Computed values

uncovered, distorted (100) face of TaN in its cubic phase, surface Ta atom (bonded to 5 N and H; 0.7 Å below the adsorbate-free surface's top heavy atom) beside intact adsorbed Ta(NMe2)5, θ = 0.65 nm⁻² by r²SCAN ΔSCF on r²SCAN+rVV10 geometries (remark: its lab check passed, but had no case like this; the thin slab distorts; the surface is metastable, as it has a lower form; partly dissociated, with a bond stretched by over 18%; the slab is probably too thin, so it may be 0.4 eV off) → core-level Ta 4f7/2 binding-energy shift (relative to the substrate's own line) -0.06 eV, initial-state part of the Ta 4f7/2 shift (relative to the substrate's own line) -0.23 eV, final-state (screening) part of the Ta 4f7/2 shift (relative to the substrate's own line) 0.17 eV
hydroxylated α-Al2O3(0001), with 15.3 bridging OH per nm², Ta atom (in Cl3Ta; bonded to 3 Cl, and to 3 O of the surface) of the adsorbed product of the step O-H* + O-TaCl4* → (O)2TaCl3* + HCl (earlier: TaCl5 binds at O-H and loses Cl as HCl), coverage 0.73 per nm² by PBEsol ΔSCF on r²SCAN+rVV10 geometries (remark: not checked against measurements; the product may have lower forms; less sure for a transition metal in a compound) → core-level Ta 4f7/2 binding-energy shift (relative to Ta bonded to 5 Cl in gaseous TaCl5) -3.25 eV